compound  symmetry  theory  isotropic shear modulus μ (Hill approximation) [GPa]  polycrystalline Young's modulus (Hill) [GPa]  elastic tensor component C11 [GPa]  elastic tensor component C12 [GPa]  elastic tensor component C13 [GPa]  elastic tensor component C33 [GPa]
Hg2Zn3S3Se2  R3m  PET-MAD-S 1.6 (machine-learned potential)  21.59  57.80  83.38  43.92  43.01  116.0